Calculated properties

Crystal	Symmetry	Case	Theory	γ$_{surf}$ [J m-2]
PdS	P42/mmc	(101) surface, 15.1 Å film	r2SCAN meta-GGA	0.74